{"compound": "silicon", "system": "(B(Si)–Fe(i)) defect complex, charge state 0, C_3v symmetry", "method": "PBEsol at r2SCAN's lattice", "remark": "further local modes may be missing", "mean B–Si distance over 4 neighbors of the defect B atom in a 64-site cell with one k-point [Å]": 2.099}